DFT results

3C-SiC, oxygen incorporated on the carbon sublattice adjacent to carbon on the silicon site (O_C–C_Si), 3C polytype, charge +1, spin 1/2, about C3v symmetry, nucleus: C with 4 Si at 1.88 to 1.89 Å, 5.13 Å from the atom with the most spin by DD-PBE0 on HSE06 geometries -> isotropic ¹³C hyperfine coupling constant 9.14 MHz, ¹³C anisotropic hyperfine parameter b (A∥ = a + 2b) 0.13 MHz, atomic spin population (Voronoi partitioning) 0.002 electrons
diamond (C), substitutional cobalt dopant (Co_C), charge 0, spin 1/2, about C2v symmetry, nucleus: C with 4 C at 1.53 to 1.55 Å, 3.84 Å from the atom with the most spin, mean of 4 alike by HSE06 hybrid DFT -> isotropic ¹³C hyperfine coupling constant 7.70 MHz, ¹³C anisotropic hyperfine parameter b (A∥ = a + 2b) 1.08 MHz, atomic spin population (Voronoi partitioning) 0.007 electrons, PAW-sphere s spin population of the atom 0.001 electrons, p-projected spin magnetization within the atom's PAW sphere 0.004 electrons